crystal; symmetry; case; theory; remark; result
corundum divanadium trioxide; -; -; DFT (PBEsol); doubtful; "density of states within about 0.2 eV of the Fermi level 0.303 states/eV per atom; spin polarisation near the Fermi level 19.82 %"
ordered GaTe0.5Se0.5; R3m; 2D form, 3 layers; PBE+D3(BJ); doubtful; ionization energy 5.34 eV
Ir3WO8; P2/m; -; DFT (PBEsol); doubtful: it includes the strain energy of another functional's geometry; energy of formation -1.13 eV/atom
Re3MoS4Te4; R3m; neutral Mo-on-Te antisite (Mo_Te) (next to 3 Re), 24-atom cell, from the pure elements; DFT (PBE); -; defect formation energy 3.04 eV